DFT results

Task: estimate the HSE result for NaBaLaWO6 [Pnnn].
Answer: E_f -2.67 eV/atom